Q: What does PET-OMAD-S+D3(BJ) (machine-learned potential) give for H2 In2 S1 Se1 (#1) (m/n superlattice, m = 1, n = 1) (remark: doubtful: it relaxed to a cell whose proportions differ from the given one's by over 8%)?
A: The volume per atom is 21 A^3/atom.

Task: estimate the PET-OMat-S (machine-learned potential) result for Al2 Cu1 Ru1 (#123) (m/n superlattice, m = 2, n = 2).
Answer: volume per atom 13 A^3/atom